DFT results

| crystal | space group | system | method | remark | relaxed work of separation W_sep (both surfaces combined) [J m⁻²] |
|---|---|---|---|---|---|
| Rh (rhodium) | Fm-3m | (111) cleavage through a layer of substitutional Bi on Rh sites, bismuth sheet concentration 4.0/nm², equivalent to 1 in every 4 primitive planar cells, neutral supercell, split at an interlayer distance of 2.19 Å | DFT (r2SCAN) | not checked against measurements | 2.99 |